DFT-r2SCAN run on Mg8Au2In (Imm2) finished: lightness in the CIE L*a*b* color space = 91, a* value = 0.00, b* (CIELAB color) = 2, CIE 1976 a,b chroma = 2
DFT-r2SCAN run on Ca2NiAs2 (C2/m) finished: real part of the dielectric constant at a wavelength of 633 nm = 5.4, imaginary part of the dielectric constant at a wavelength of 633 nm = 13
r2SCAN+U run on In2CrF6 (P-1) finished: average Bader charge of In = 1.55 e, average Bader charge of Cr = 1.61 e, average Bader charge of F = -0.79 e
DFT-r2SCAN run on Ca5CuZn4 (P4/mmm) finished: electric field gradient (EFG) Vzz at copper nuclei = -0.53 ×10²¹ V/m², electric field gradient asymmetry η at the copper nucleus = 0.00, abs(CQ) for Cu = 2.83 MHz, highest nuclear quadrupole resonance frequency of copper = 1.42 MHz
DFT-r2SCAN run on YBi3Ru4O14 (R-3m) finished: K/μ = 2.14, longitudinal wave velocity = 6.16 km s⁻¹, vt = 3.31 km s⁻¹, mean sound velocity vm = 3.69 km s⁻¹, Debye characteristic temperature = 476 K, amorphous limit of the lattice thermal conductivity = 1.3 W m⁻¹ K⁻¹
DFT-r2SCAN run on Ca2Rh2CuSi3 (Amm2) finished: elastic modulus c11 = 220 GPa, elastic modulus c12 = 70.9 GPa, elastic modulus c13 = 69.7 GPa, elastic modulus c22 = 180 GPa, elastic modulus c23 = 70.0 GPa, elastic modulus c33 = 199 GPa
DFT-HSE06 run on CrBr2Cl (C2/m) finished: calculated band gap Eg = 3.00 eV
r2SCAN shifted to the HSE06 gap run on CaAg2O4 (I41/a) finished: calculated absorption threshold measured from the band-gap energy = 0.24 eV, energy at which direct absorption first reaches 10 per micrometre = 3.15 eV, coefficient of direct absorption for 589 nm light = 0.00 per μm, limiting efficiency of a 0.5-micrometre-thick solar cell based on the direct absorption spectrum = 7.9 %
DFT-r2SCAN run on Sc6Ru5As (Immm) finished: scandium 3d density of states at the Fermi energy per eV per scandium atom = 0.24, ruthenium 4d density of states at the Fermi energy per eV per ruthenium atom = 0.24, arsenic 4s density of states at the Fermi energy per eV per arsenic atom = 0.013, arsenic 4p density of states at the Fermi energy per eV per arsenic atom = 0.22
DFT-r2SCAN run on Sr4Rh2Ga3 (C2/m) finished: average volume per atom = 26.8 Å³/atom
DFT-r2SCAN run on Ca2BiHfO6 (R3) finished: nearest-neighbour Hf–O distance = 2.04 Å, nearest-neighbour Bi–O distance = 2.20 Å, nearest-neighbour Ca–O distance = 2.31 Å
DFT-r2SCAN run on LiSr3As2H (Pnma) finished: electric field gradient (EFG) Vzz at lithium nuclei = 0.174 ×10²¹ V/m², electric field gradient asymmetry η at the lithium nucleus = 0.12, abs(CQ) for Li = 0.168 MHz, highest nuclear quadrupole resonance frequency of lithium = 0.084 MHz, electric field gradient (EFG) Vzz at hydrogen nuclei = -0.025 ×10²¹ V/m², electric field gradient asymmetry η at the hydrogen nucleus = 0.11
DFT-r2SCAN run on Pd4AgBi (C2/m) finished: elastic modulus c11 = 191 GPa, elastic modulus c12 = 131 GPa, elastic modulus c13 = 108 GPa, elastic modulus c22 = 173 GPa, elastic modulus c23 = 123 GPa, elastic modulus c33 = 179 GPa
r2SCAN+rVV10 run on Cs3CdI5 (Pnma) finished: ΔEf = -1.45 eV atom⁻¹
r2SCAN+rVV10 run on C16H13NO2 (P-1) finished: electron mass 6° off the a-axis = 2.7 m_e, me* at 8° from b = 4.9 m_e, electron effective mass at 5° from c* = 25 m_e
r2SCAN+SOC run on BaAu2Br8 (I422) finished: valence-band spin splitting Δv = 10 meV, valence-band spin-splitting coefficient α = 0.13 eV Å, spin splitting of the conduction band = 0.00 meV
DFT-r2SCAN run on ScCrMnC2 (C2/m) finished: scandium 3d density of states at the Fermi energy per eV per scandium atom = 0.28, chromium 3d density of states at the Fermi energy per eV per chromium atom = 0.50, manganese 3d density of states at the Fermi energy per eV per manganese atom = 0.57, carbon 2p density of states at the Fermi energy per eV per carbon atom = 0.057
DFT-r2SCAN run on HgP2 (Pna2_1) finished: elastic modulus c44 = 41.8 GPa, elastic modulus c55 = 36.9 GPa, elastic modulus c66 = 37.7 GPa
r2SCAN+rVV10 run on RbTbSeS (R3m) (remark: 4f levels left out) finished: calculated band gap Eg = 2.30 eV
DFT-r2SCAN run on GdY3Fe4O12 (Pm) finished: mean Gd spin magnetic moment including the spin polarization it induces = 6.99 μB
DFT-r2SCAN run on Ba3Ni2Ga9 (Immm) finished: barium 5d density of states at the Fermi energy per eV per barium atom = 0.45, nickel 3d density of states at the Fermi energy per eV per nickel atom = 0.52, gallium 4s density of states at the Fermi energy per eV per gallium atom = 0.027, gallium 4p density of states at the Fermi energy per eV per gallium atom = 0.29
DFT-r2SCAN run on BaCuIn6 (P4/mmm) finished: lightness in the CIE L*a*b* color space = 83, a* value = 1, b* (CIELAB color) = -2, CIE 1976 a,b chroma = 2
r2SCAN+rVV10 run on C24H20Br2N2O4 (P-1) finished: valence-band separation Ev1 − Ev2 = 0.00 eV
r2SCAN shifted to the HSE06 gap run on Gd(OH)S (P2_1/m) finished: energy at which direct absorption first reaches 1 per micrometre = 4.19 eV, calculated absorption threshold measured from the band-gap energy = 0.47 eV, energy at which direct absorption first reaches 10 per micrometre = 4.32 eV, coefficient of direct absorption for 589 nm light = 0.00 per μm, limiting efficiency of a 0.5-micrometre-thick solar cell based on the direct absorption spectrum = 0.0 %
DFT-r2SCAN run on NaMgBr2Cl (Cmcm) finished: nearest-neighbour Mg–Cl distance = 2.55 Å, nearest-neighbour Mg–Br distance = 2.68 Å, nearest-neighbour Na–Cl distance = 2.81 Å
r2SCAN+rVV10 run on CuPSe4 (C2/c) finished: E_above_hull = 45 meV/atom, cohesive energy of the solid = 3.15 eV atom⁻¹, theoretical density = 4.21 g/cm3
r2SCAN+U run on Sr3ScCrO6 (R-3c) finished: mean Bader atomic volume of strontium = 16.1 Å^3, mean Bader atomic volume of scandium = 9.0 Å^3, mean Bader atomic volume of chromium = 7.5 Å^3, mean Bader atomic volume of oxygen = 13.9 Å^3
r2SCAN+U+rVV10 run on RbMgMnBr5 (C2/c) finished: mean Bader atomic volume of rubidium = 28.6 Å^3, mean Bader atomic volume of magnesium = 6.1 Å^3, mean Bader atomic volume of manganese = 15.2 Å^3, mean Bader atomic volume of bromine = 40.5 Å^3
DFT-r2SCAN run on Rh2SnP (P2_1/c) finished: average Bader charge of Rh = -0.32 e, average Bader charge of Sn = 0.68 e, average Bader charge of P = -0.05 e
DFT-r2SCAN run on La2Mg4RhPd (Amm2) finished: average volume per atom = 23.4 Å³/atom
DFT-r2SCAN run on Y6Cu8P8O3 (C222) finished: average volume per atom = 15.4 Å³/atom
r2SCAN+rVV10 shifted to the HSE06 gap run on TlScSe2 (R-3m) finished: ordinary refractive index at 589 nm = 3.16, index of refraction along c at a wavelength of 589 nm = 3.36